Simulation summary

| Formula | Space group | Theory | Formation energy [eV/atom] |
|---|---|---|---|
| monoclinic strontium bismuth nickel selenide SrBi2NiSe5 | No. 11 | DFT (r2SCAN) | -0.78 |
| Sr2Ag2BiAs | Pmmn | r²SCAN+rVV10 | -0.80 |
| rhombohedral strontium platinum carbide Sr3PtC2 | No. 166 | DFT (r2SCAN) | 0.11 |
| orthorhombic copper iron rhodium oxide Cu5FeRh6O13 | No. 31 | r²SCAN+U | -0.95 |
| rhombohedral nickel copper carbide Ni2CuC2 | No. 166 | DFT (r2SCAN) | 0.14 |
| cubic lanthanum copper oxide LaCuO3 | No. 227 | r²SCAN+U | -1.61 |
| LiRuGe | Cmcm | DFT (r2SCAN) | -0.32 |
| triclinic silver scandium chloride Ag2ScCl7 | No. 2 | r²SCAN+rVV10 | -1.32 |